Simulation summary

HSE06 hybrid DFT run on monoclinic ZrO2 (space group P21/c), Sb atom occupying a Zr lattice site, charge 0, spin 1/2, about C1 symmetry, nucleus: Zr with 7 O at 2.05 to 2.28 Å, 3.89 Å from the atom with the most spin (remark: this charge is never the stable one) finished: quadrupole coupling eQVzz/h of ⁹¹Zr = -21.7 MHz, field-gradient asymmetry η = 0.36, net spin on the atom (in its Voronoi cell) = 0.011 electrons, net s spin on the atom (in its PAW sphere) = 0.002 electrons, net p spin on the atom (in its PAW sphere) = 0.001 electrons, net d spin on the atom (in its PAW sphere) = 0.009 electrons